{"formula": "RhNbO4", "sg": "Cmmm, #65", "xc": "DFT-r2SCAN", "total magnetic moment per atom [μB/atom]": 0.0}
{"formula": "Na2Co2Si2O7", "sg": "C2", "xc": "DFT-r2SCAN", "total magnetic moment per atom [μB/atom]": 0.0}